DFT results

## reaction Ru(C6H6)(tmm)* → Ru(tmm)* + C6H6* on Ru(0001) precovered with 10.1 O per nm², 1.59 nm² cell, tmm: trimethylenemethane
harmonic transition-state theory on RPBE//rev-vdW-DF2 results
remark: the path may rise further; only an estimate, as no saddle converged; may be too fast, as any rise to the separated fragments isn't counted
log₁₀ of the reaction probability per gas-surface collision at 300 °C, without blocking by the layer: -14.2